Simulation summary

Crystal & Space group & System & Functional & Result \\
\hline
Sn3GeO8 & P-4m2 & -2% biaxial strain in the (110) plane & DFT (r2SCAN) & frequency of the lowest Γ-point optical mode (negative values denote imaginary frequencies) 47.73 cm^-1; orientationally averaged electronic relative permittivity ε$_{r}$,∞ 3.753; long-wavelength refractive index n$_{∞}$ averaged over polarisation directions 1.937 \\
LiAlO$_{2}$ (lithium aluminum oxide) & Pna2$_{1}$, no. 33 & - & DFT (r2SCAN) & frequency of the lowest Γ-point optical mode (negative values denote imaginary frequencies) 198.9 cm^-1 \\
SrMgZnGa2 & I-4m2 & +0.75% biaxial strain in the (110) plane & DFT-PBEsol & frequency of the lowest Γ-point optical mode (negative values denote imaginary frequencies) 90.53 cm^-1 \\
TaTe$_{4}$ (tantalum tetratelluride) & P4/mcc, no. 124 & ε_[001] = +1.6%, uniaxial & vdW-DF3-opt1 & frequency of the lowest Γ-point optical mode (negative values denote imaginary frequencies) 32.21 cm^-1 \\
RhZrTi$_{2}$ & P4/mmm, no. 123 & - & hybrid DFT (HSE06) & frequency of the lowest Γ-point optical mode (negative values denote imaginary frequencies) 125.3 cm^-1 \\
Ag$_{8}$SF$_{6}$ & R-3, no. 148 & +0.5% (10-10) biaxial strain & DFT (r2SCAN) & frequency of the lowest Γ-point optical mode (negative values denote imaginary frequencies) 26.63 cm^-1 \\
NbTlOBr$_{4}$ & C2, no. 5 & +1.8% [010]/[100] shear strain & rVV10 & frequency of the lowest Γ-point optical mode (negative values denote imaginary frequencies) 28.27 cm^-1 \\
SrZnNBr & R-3m & - & DFT (r2SCAN) & frequency of the lowest Γ-point optical mode (negative values denote imaginary frequencies) -55.95 cm^-1; orientationally averaged electronic relative permittivity ε$_{r}$,∞ 5.870; long-wavelength refractive index n$_{∞}$ averaged over polarisation directions 2.423 \\